DFT results

Mn2 O8 Pb1 Sn1 (Cmmm, #65) by r2SCAN+U -> mean on-site interatomic force constant (IFC) for Pb 381 N/m, mean on-site interatomic force constant (IFC) for Mn 373 N/m, mean on-site interatomic force constant (IFC) for Sn 412 N/m, mean on-site interatomic force constant (IFC) for O 222 N/m
Rb2Si2S5 (C2/c) by r2SCAN+rVV10 -> mean on-site interatomic force constant (IFC) for Rb 29 N/m, mean on-site interatomic force constant (IFC) for Si 322 N/m, mean on-site interatomic force constant (IFC) for S 159 N/m
Nb1 O5 Sb1 (C2/c, #15) by DFT (r2SCAN) -> mean on-site interatomic force constant (IFC) for Nb 471 N/m, mean on-site interatomic force constant (IFC) for Sb 601 N/m, mean on-site interatomic force constant (IFC) for O 253 N/m
HgZnS2 (P-4m2) by DFT (r2SCAN) -> mean on-site interatomic force constant (IFC) for Hg 73 N/m, mean on-site interatomic force constant (IFC) for Zn 98 N/m, mean on-site interatomic force constant (IFC) for S 132 N/m
O4 Pt1 Ti1 (I4_1md, #109) by DFT (r2SCAN) -> mean on-site interatomic force constant (IFC) for Pt 647 N/m, mean on-site interatomic force constant (IFC) for Ti 261 N/m, mean on-site interatomic force constant (IFC) for O 250 N/m
Bi2CuPtO6 (P21/c) by DFT (r2SCAN) -> mean on-site interatomic force constant (IFC) for Bi 178 N/m, mean on-site interatomic force constant (IFC) for Cu 178 N/m, mean on-site interatomic force constant (IFC) for Pt 632 N/m, mean on-site interatomic force constant (IFC) for O 175 N/m
Bi1 Cs1 Te3 Zn1 (Cmcm, #63) by r2SCAN+rVV10 -> mean on-site interatomic force constant (IFC) for Cs 24 N/m, mean on-site interatomic force constant (IFC) for Bi 77 N/m, mean on-site interatomic force constant (IFC) for Zn 68 N/m, mean on-site interatomic force constant (IFC) for Te 73 N/m
TiV2C2 (Immm) by DFT (r2SCAN) -> mean on-site interatomic force constant (IFC) for Ti 228 N/m, mean on-site interatomic force constant (IFC) for V 310 N/m, mean on-site interatomic force constant (IFC) for C 300 N/m
InSbTe2 (R3m) by r2SCAN+rVV10 -> mean on-site interatomic force constant (IFC) for In 26 N/m, mean on-site interatomic force constant (IFC) for Sb 59 N/m, mean on-site interatomic force constant (IFC) for Te 53 N/m
Ba3Ag2S4 (C2/m) by r2SCAN+rVV10 -> mean on-site interatomic force constant (IFC) for Ag 42 N/m, mean on-site interatomic force constant (IFC) for Ba 76 N/m, mean on-site interatomic force constant (IFC) for S 76 N/m
Co1 Cr1 S2 (P-4m2, #115) by r2SCAN+rVV10 -> mean on-site interatomic force constant (IFC) for Co 146 N/m, mean on-site interatomic force constant (IFC) for Cr 219 N/m, mean on-site interatomic force constant (IFC) for S 148 N/m
Hf1 O4 Zr1 (I4_1md, #109) by DFT (r2SCAN) -> mean on-site interatomic force constant (IFC) for Hf 333 N/m, mean on-site interatomic force constant (IFC) for Zr 327 N/m, mean on-site interatomic force constant (IFC) for O 224 N/m
Ag6 Ca1 F12 (P1, #1) by DFT (r2SCAN) -> mean on-site interatomic force constant (IFC) for Ag 150 N/m, mean on-site interatomic force constant (IFC) for Ca 154 N/m, mean on-site interatomic force constant (IFC) for F 76 N/m
B2 Bi1 Mn1 O6 (P-1, #2) by r2SCAN+U -> mean on-site interatomic force constant (IFC) for Bi 149 N/m, mean on-site interatomic force constant (IFC) for Mn 308 N/m, mean on-site interatomic force constant (IFC) for B 595 N/m, mean on-site interatomic force constant (IFC) for O 306 N/m
Ir1 O6 Pt1 Zn1 (P-31c, #163) by DFT (r2SCAN) -> mean on-site interatomic force constant (IFC) for Zn 79 N/m, mean on-site interatomic force constant (IFC) for Pt 649 N/m, mean on-site interatomic force constant (IFC) for Ir 673 N/m, mean on-site interatomic force constant (IFC) for O 236 N/m
Cu1 Se3 Tl1 Zr1 (Cmcm, #63) by DFT (r2SCAN) -> mean on-site interatomic force constant (IFC) for Tl 20 N/m, mean on-site interatomic force constant (IFC) for Cu 70 N/m, mean on-site interatomic force constant (IFC) for Zr 114 N/m, mean on-site interatomic force constant (IFC) for Se 107 N/m
La1 N1 O1 Sr1 (Pmma, #51) by DFT (r2SCAN) -> mean on-site interatomic force constant (IFC) for Sr 122 N/m, mean on-site interatomic force constant (IFC) for La 181 N/m, mean on-site interatomic force constant (IFC) for O 87 N/m, mean on-site interatomic force constant (IFC) for N 113 N/m
Ca2TaMoO6 (P21/c) by r2SCAN+U -> mean on-site interatomic force constant (IFC) for Ca 119 N/m, mean on-site interatomic force constant (IFC) for Ta 499 N/m, mean on-site interatomic force constant (IFC) for Mo 376 N/m, mean on-site interatomic force constant (IFC) for O 202 N/m
Hf3 N2 O3 (Cm, #8) by DFT (r2SCAN) -> mean on-site interatomic force constant (IFC) for Hf 366 N/m, mean on-site interatomic force constant (IFC) for O 214 N/m, mean on-site interatomic force constant (IFC) for N 280 N/m
UO3 (P212121) by DFT (r2SCAN) -> mean on-site interatomic force constant (IFC) for U 593 N/m, mean on-site interatomic force constant (IFC) for O 183 N/m
Cd1 Mg3 Te4 (P-43m, #215) by r2SCAN+rVV10 -> mean on-site interatomic force constant (IFC) for Mg 81 N/m, mean on-site interatomic force constant (IFC) for Cd 76 N/m, mean on-site interatomic force constant (IFC) for Te 97 N/m
Bi2B8O15 (P21) by DFT (r2SCAN) -> mean on-site interatomic force constant (IFC) for Bi 228 N/m, mean on-site interatomic force constant (IFC) for B 630 N/m, mean on-site interatomic force constant (IFC) for O 423 N/m
Ag3 Cl2 F6 Sn1 (C2/m, #12) by DFT (r2SCAN) -> mean on-site interatomic force constant (IFC) for Ag 71 N/m, mean on-site interatomic force constant (IFC) for Sn 517 N/m, mean on-site interatomic force constant (IFC) for Cl 69 N/m, mean on-site interatomic force constant (IFC) for F 111 N/m
Si3 U1 (Pm-3m, #221) by DFT (r2SCAN) -> mean on-site interatomic force constant (IFC) for U 260 N/m, mean on-site interatomic force constant (IFC) for Si 114 N/m
Ba2La2NiTe2O12 (R-3) by r2SCAN+U -> mean on-site interatomic force constant (IFC) for Ba 101 N/m, mean on-site interatomic force constant (IFC) for La 178 N/m, mean on-site interatomic force constant (IFC) for Ni 163 N/m, mean on-site interatomic force constant (IFC) for Te 743 N/m, mean on-site interatomic force constant (IFC) for O 193 N/m
Sc2TiO5 (Cmcm) by DFT (r2SCAN) -> mean on-site interatomic force constant (IFC) for Sc 280 N/m, mean on-site interatomic force constant (IFC) for Ti 332 N/m, mean on-site interatomic force constant (IFC) for O 210 N/m
O3 Te1 Zn1 (Pbca, #61) by DFT (r2SCAN) -> mean on-site interatomic force constant (IFC) for Zn 151 N/m, mean on-site interatomic force constant (IFC) for Te 483 N/m, mean on-site interatomic force constant (IFC) for O 213 N/m
Cu4 Ge2 Zr3 (P-62m, #189) by DFT (r2SCAN) -> mean on-site interatomic force constant (IFC) for Zr 157 N/m, mean on-site interatomic force constant (IFC) for Cu 106 N/m, mean on-site interatomic force constant (IFC) for Ge 178 N/m
Ge1 Sb1 Se1 (Pnna, #52) by r2SCAN+rVV10 -> mean on-site interatomic force constant (IFC) for Ge 182 N/m, mean on-site interatomic force constant (IFC) for Sb 121 N/m, mean on-site interatomic force constant (IFC) for Se 116 N/m
Cr23C6 (Fm-3m) by DFT (r2SCAN) -> mean on-site interatomic force constant (IFC) for Cr 205 N/m, mean on-site interatomic force constant (IFC) for C 197 N/m
Cu1 Ga5 S8 (P-42m, #111) by DFT (r2SCAN) -> mean on-site interatomic force constant (IFC) for Cu 66 N/m, mean on-site interatomic force constant (IFC) for Ga 179 N/m, mean on-site interatomic force constant (IFC) for S 156 N/m
Ba2 Mn1 O6 Ta1 (I4/mmm, #139) by r2SCAN+U -> mean on-site interatomic force constant (IFC) for Ba 119 N/m, mean on-site interatomic force constant (IFC) for Mn 273 N/m, mean on-site interatomic force constant (IFC) for Ta 460 N/m, mean on-site interatomic force constant (IFC) for O 175 N/m